Computed values

Formula  Case  Method  Remark  Log10 of the equilibrium fractional coverage by the intact molecule, ignoring reactions (250 °C)
beta-Si3N4 (0001) with 6.0 OH and 6.0 NH groups per nm²  dimethylbis(methylcyclopentadienyl)hafnium adsorbed, A = 1.50 nm², P = 10 Pa  transition-state theory on optB88-vdW//r²SCAN+rVV10  not checked against measurements; the slab has a lower form  -6.1